{"formula": "In4GaAl3Sb8", "sg": "Fmm2", "case": "neutral indium on the aluminum site (site 1 of 2), 32-atom supercell, elemental reference states", "xc": "r²SCAN+D3(BJ)", "remark": "doubtful: it includes the strain energy of another functional's geometry", "defect formation energy [eV]": -0.04}
{"formula": "Ba2PdZn3Ga4", "sg": "P-4m2", "case": "neutral barium monovacancy, 30-atom supercell, elemental reference states", "xc": "BEEF-vdW", "remark": "doubtful: it includes the strain energy of another functional's geometry", "defect formation energy [eV]": 2.75}
{"formula": "ScRuNiSi2", "sg": "I-4m2", "case": "neutral ruthenium monovacancy, 25-atom supercell, elemental reference states", "xc": "LDA", "remark": "doubtful: it includes the strain energy of another functional's geometry", "defect formation energy [eV]": 1.67}
{"formula": "AcBr2I", "sg": "Cmcm", "case": "neutral bromine on the iodine site, 24-atom supercell, elemental reference states", "xc": "r²SCAN+D3(BJ)", "defect formation energy [eV]": -0.47}
{"formula": "Cd3Ga2GeO8", "sg": "Cm", "case": "neutral oxygen monovacancy (site 2 of 8), 28-atom supercell, elemental reference states", "xc": "r²SCAN", "defect formation energy [eV]": 3.30}
{"formula": "Zr4ZnN3", "sg": "P63/mmc", "case": "neutral Zn vacancy, 48-atom cell, from the pure elements", "xc": "GGA-PBEsol", "defect formation energy [eV]": 2.16}
{"formula": "ScHfPtPd", "sg": "F-43m", "case": "neutral Sc-on-Hf antisite, 32-atom cell, from the pure elements", "xc": "r²SCAN-L", "remark": "doubtful: it includes the strain energy of another functional's geometry", "defect formation energy [eV]": -0.68}
{"formula": "Ba6AgN", "sg": "R-3", "case": "neutral nitrogen monovacancy, 32-atom supercell, elemental reference states", "xc": "SevenNet-l3i5 (machine-learned potential)", "defect formation energy [eV]": 1.52}
{"formula": "Ta5WMo6", "sg": "Immm", "case": "neutral O interstitial, 24-atom cell, from the pure elements", "xc": "GAM", "remark": "doubtful: it includes the strain energy of another functional's geometry", "defect formation energy [eV]": 0.11}
{"formula": "Ca2Zn2In", "sg": "P4/mbm", "case": "neutral O interstitial, 30-atom cell, from the pure elements", "xc": "LDA", "remark": "doubtful: it includes the strain energy of another functional's geometry", "defect formation energy [eV]": -3.88}
{"formula": "Ba2AuInO4", "sg": "P4/mmm", "case": "neutral indium on the gold site, 32-atom supercell, elemental reference states", "xc": "MACE-MPA-0 (machine-learned potential)", "defect formation energy [eV]": 0.10}
{"formula": "MgHfPt2Bi2", "sg": "Fdd2", "case": "neutral hafnium interstitial, 24-atom supercell, elemental reference states", "xc": "GGA-PBEsol", "defect formation energy [eV]": 2.22}
{"formula": "Cd5S2Se3", "sg": "Cm", "case": "neutral selenium monovacancy (site 2 of 3), 30-atom supercell, elemental reference states", "xc": "r²SCAN+rVV10", "defect formation energy [eV]": 2.89}
{"formula": "CaScSb", "sg": "P4/nmm", "case": "neutral Xe interstitial, 24-atom cell, from the pure elements", "xc": "SCAN", "remark": "doubtful: it includes the strain energy of another functional's geometry", "defect formation energy [eV]": 5.29}
{"formula": "W2Mo2Se3Te5", "sg": "P3m1", "case": "neutral tungsten on the molybdenum site (site 1 of 2), 36-atom supercell, elemental reference states", "xc": "r²SCAN+rVV10", "defect formation energy [eV]": 0.54}
{"formula": "Li2HOCl", "sg": "P4mm", "case": "neutral chlorine monovacancy, 40-atom supercell, elemental reference states", "xc": "vdW-DF2", "remark": "doubtful: it includes the strain energy of another functional's geometry", "defect formation energy [eV]": 5.25}
{"formula": "HfNb2IrO8", "sg": "Cmmm", "case": "neutral oxygen interstitial, 24-atom supercell, elemental reference states", "xc": "MACE-MPA-0 (machine-learned potential)", "defect formation energy [eV]": -0.41}
{"formula": "ScHfZr6", "sg": "Amm2", "case": "neutral zirconium on the scandium site, 32-atom supercell, elemental reference states", "xc": "r²SCAN+SOC", "remark": "doubtful: it includes the strain energy of another functional's geometry", "defect formation energy [eV]": 0.11}
{"formula": "filled skutterudite ThRu4P12", "case": "neutral phosphorus on the ruthenium site, 34-atom supercell, elemental reference states", "xc": "TPSS", "remark": "doubtful: it includes the strain energy of another functional's geometry", "defect formation energy [eV]": 4.49}
{"formula": "In2PAs", "sg": "Cm", "case": "neutral As vacancy (site 3 of 4), 32-atom cell, from the pure elements", "xc": "PET-OMAD-S (machine-learned potential)", "defect formation energy [eV]": 2.31}
{"formula": "RhPdO2", "sg": "R-3m", "case": "neutral O vacancy, 28-atom cell, from the pure elements", "xc": "r²SCAN", "defect formation energy [eV]": 2.93}
{"formula": "Sr3YPt8", "sg": "Cm", "case": "neutral platinum monovacancy (site 4 of 4), 36-atom supercell, elemental reference states", "xc": "PET-OMat-S (machine-learned potential)", "defect formation energy [eV]": 1.92}
{"formula": "NbS2F2", "sg": "P-1", "case": "neutral sulfur interstitial, 30-atom supercell, elemental reference states", "xc": "LDA", "remark": "doubtful: it includes the strain energy of another functional's geometry", "defect formation energy [eV]": 1.39}
{"formula": "Hf4CuZn3", "sg": "P4/mmm", "case": "neutral Zn vacancy (site 2 of 2), 32-atom cell, from the pure elements", "xc": "r²SCAN", "defect formation energy [eV]": 1.90}
{"formula": "Pb2SeTe", "sg": "P4/nmm", "case": "neutral Te vacancy, 32-atom cell, from the pure elements", "xc": "r²SCAN", "defect formation energy [eV]": 2.22}
{"formula": "KNaMg2P2", "sg": "P4mm", "case": "neutral phosphorus monovacancy (site 1 of 2), 24-atom supercell, elemental reference states", "xc": "LDA", "defect formation energy [eV]": 3.31}
{"formula": "Pd8InAl2", "sg": "P-1", "case": "neutral Pd vacancy (next to 3 Al, 1 In and 9 Pd), 33-atom cell, from the pure elements", "xc": "HSE06", "remark": "doubtful: it includes the strain energy of another functional's geometry", "defect formation energy [eV]": 1.62}
{"formula": "WCr2BiO8", "sg": "Cmmm", "case": "neutral chromium monovacancy, 24-atom supercell, elemental reference states", "xc": "r²SCAN", "remark": "doubtful: it includes the strain energy of another functional's geometry", "defect formation energy [eV]": 7.46}
{"formula": "HfZrCu2Sn4", "sg": "P4mm", "case": "neutral zirconium on the copper site, 32-atom supercell, elemental reference states", "xc": "PET-OMAD-S (machine-learned potential)", "defect formation energy [eV]": 0.74}
{"formula": "In6Ga2As7Sb", "sg": "Cm", "case": "neutral arsenic monovacancy (site 5 of 7), 48-atom supercell, elemental reference states", "xc": "mBEEF", "remark": "doubtful: it includes the strain energy of another functional's geometry", "defect formation energy [eV]": 2.69}
{"formula": "CaY2ZrP4", "sg": "P2/m", "case": "neutral Y vacancy (site 2 of 2), 32-atom cell, from the pure elements", "xc": "HSE06", "remark": "doubtful: it includes the strain energy of another functional's geometry", "defect formation energy [eV]": 8.34}
{"formula": "Ta6W5Mo", "sg": "Immm", "case": "neutral tantalum monovacancy (next to 2 Mo and 6 W), 24-atom supercell, elemental reference states", "xc": "OFR2", "remark": "doubtful: it includes the strain energy of another functional's geometry", "defect formation energy [eV]": 5.05}